Simulation summary

MgNi9Ge2 (P4/mmm) was studied in r2SCAN, where its total magnetic moment per atom equals 0.19 μB per atom. HfTi2Al (Cmcm) was studied in r2SCAN, where its total magnetic moment per atom equals 0.00 μB per atom. Within r2SCAN, Y4Co2InGe4 (C2/m) is found to have a total magnetic moment per atom of 0.00 μB per atom. Within r2SCAN, NiRhPtGe (Fmmm) is found to have a total magnetic moment per atom of 0.23 μB per atom.